{"compound": "bilayer of boron phosphide on MoSSe (Se-Mo-S from the bottom) midway between AbA Ba and AbA Cb stacking", "system": "stacking listed bottom to top, anions in uppercase, layers strained to a common in-plane lattice constant", "method": "rev-vdW-DF2", "remark": "not checked against measurements; sensitive to the choice of valence shells", "E − E(AbA Ba) [meV per unit cell]": -5.11, "interlayer distance between facing atomic planes [Å]": 3.391}